Computed values

At the HSE06 level, a Cl substitutional on B (Cl(B)) in Sc2Rh4Pt2B (space group I4/mmm) (1-in-4 replacement) shows a near-Fermi-level density of states (DOS, window half-width ≈ 0.4 eV) of 0.496 states/eV per atom. At the HISS level, LaY2BiTe2 (space group C2/m) shows a near-Fermi-level density of states (DOS, window half-width ≈ 0.4 eV) of 0.422 states/eV per atom and an excess enthalpy over a mechanical mixture of Immm Y3BiTe2 and Immm La3BiTe2 of 8.707 meV atom⁻¹.